Compound  Symmetry  Case  Method  Remark  Cleavage energy E_cl [J/m2]
In2Sb2Se3Te3  C2/m, #12  2D sheet, 1L  rVV10  doubtful: the cells may differ in a second way, such as a distortion that only some of them made, so their differences needn't come from the stated change  0.43
IrSnSe4  C2/m, #12  2D sheet, 2-layer-thick film  r²SCAN+D3(BJ)  -  0.44
InAlS3  C2/m  sheet, 2 layers  r²SCAN+D3(BJ)  -  0.29
TaMoS3Se  Pmc21  sheet, 2 layers  r²SCAN+D3(BJ)  -  0.48
HfZrS3Se  C2/m, #12  2D sheet, 3-layer-thick film  MACE-MPA-0+D3(BJ) (machine-learned potential)  -  0.45
CaOBr  C2/m, #12  2D sheet, 2-layer-thick film  MACE-MPA-0+D3(BJ) (machine-learned potential)  -  0.17
CdI2-type calcium iodide  -  2D sheet, 4-layer-thick film  r²SCAN+D3(BJ)-ATM  -  0.15
2H-vanadium diselenide  P6_3/mmc, #194  2D sheet, 2-layer-thick film  rVV10  -  0.45
SnGeBi4Se8  Cm, #8  2D sheet, 2-layer-thick film  r²SCAN+D3(BJ)  -  0.35
CaThI6  C2/m, #12  2D sheet, 1L  MACE-MPA-0+D3(BJ) (machine-learned potential)  -  0.21
Zr2SSe3  Pmn21  sheet, 4 layers  PET-MAD-S 1.6+D3(BJ) (machine-learned potential)  -  0.34
Li2RuBr6  P-31m, #162  2D sheet, 2-layer-thick film  r²SCAN+D3(BJ)  doubtful: the run may have ended in a false, metastable or unconverged electronic or spin state  0.22
Hf3Te2  I4/mmm, #139  2D sheet, 1L  vdW-DF3-opt2  -  0.48
GeBiTe3  P-31m  sheet, 3 layers  rVV10  -  0.38
Sc3CF3  R-3, #148  2D sheet, 1L  rVV10  -  0.43
WMoS2Se2  P2/m, #10  2D sheet, 2-layer-thick film  rVV10  -  0.49